Calculated properties

Ta3NbO10 [Amm2], +0.5% uniaxial strain along [100]; PBEsol; E(ε) − E(0) 0.318 meV atom⁻¹; uniaxial stress (+ tensile, − compressive) 1.006 GPa
Co3InSnS2 [R-3m], -1.5% biaxial strain in the (11-20) plane; PET-OMat-S (machine-learned potential); E(ε) − E(0) 4.650 meV atom⁻¹; mean biaxial stress (tension positive) -3.204 GPa
TiBaO3 [Amm2, no. 38], (100) biaxial strain, ε = -2%; rigid-ion Morse (force field) (remark: doubtful); E(ε) − E(0) 7.108 meV atom⁻¹; mean biaxial stress (tension positive) -4.600 GPa
ReWO6 [P4/mmm, no. 123], (110) biaxial strain, ε = +3%; PBE (remark: doubtful); E(ε) − E(0) 30.37 meV atom⁻¹
AlCu3Ni2 [Pm, no. 6], (001) biaxial strain, ε = +2.4%; EAM (force field); E(ε) − E(0) 7.481 meV atom⁻¹; mean biaxial stress (tension positive) 3.748 GPa
SnSb2Te4 [I-4m2, no. 119], uniaxial [001] strain of -3%; PBEsol; E(ε) − E(0) 9.155 meV atom⁻¹; uniaxial stress (+ tensile, − compressive) -3.112 GPa
anatase TiO2 [I41/amd], -1.5% biaxial strain in the (001) plane; r2SCAN; E(ε) − E(0) 4.761 meV atom⁻¹; mean biaxial stress (tension positive) -4.410 GPa
epsilon-In2S3, (11-20) biaxial strain, ε = -1.5%; PET-OMat-S (machine-learned potential); E(ε) − E(0) 3.360 meV atom⁻¹; mean biaxial stress (tension positive) -1.593 GPa
GeSiN2 [R3m, no. 160], (0001) biaxial strain, ε = -1%; PBE+D3(BJ); E(ε) − E(0) 3.739 meV atom⁻¹; mean biaxial stress (tension positive) -4.450 GPa
Fe7W [Im-3m], +2.25% shear strain between [110] and [001]; EAM (force field); E(ε) − E(0) 2.490 meV atom⁻¹; shear stress τ 2.936 GPa
ZnCd3S4 [P-43m, no. 215], shear strain of +4.5% between the [001] and [110] directions; PBEsol; E(ε) − E(0) 4.409 meV atom⁻¹; shear stress τ 1.355 GPa
Zn3CdO4 [P3m1, no. 156], (0001) biaxial strain, ε = +1.5%; PBE; E(ε) − E(0) 2.938 meV atom⁻¹; mean biaxial stress (tension positive) 2.425 GPa
ZrSSe, two-dimensional (2D) nanosheet, both in-plane lattice constants changed by +0.5%; SevenNet-l3i5+D3(BJ) (machine-learned potential); E(ε) − E(0) 0.494 meV atom⁻¹; mean normal membrane stress (tension positive) 0.395 N/m
Fe [I4/mmm, no. 139], uniaxial [100] strain of -1.6%; SevenNet-0 (machine-learned potential) (remark: doubtful); E(ε) − E(0) 0.713 meV atom⁻¹; uniaxial stress (+ tensile, − compressive) -1.537 GPa
Sn3CaO4, two-dimensional (2D) nanosheet, both in-plane lattice constants changed by +3%; PBEsol+D3(BJ); E(ε) − E(0) 11.77 meV atom⁻¹; mean normal membrane stress (tension positive) 1.542 N/m
NbMoN2 [P63/mmc], +3% biaxial strain in the (0001) plane; PET-OMAD-S (machine-learned potential); E(ε) − E(0) 33.96 meV atom⁻¹; mean biaxial stress (tension positive) 16.83 GPa